First-principles data

GGA-PBEsol run on Ti3TaRu4 (space group P4/mmm) (remark: without LO-TO splitting) finished: highest-frequency Γ mode without LO–TO splitting = 350 1/cm